r2SCAN+rVV10 gives GaThTe in P4/nmm a formation energy of -0.92 eV per atom.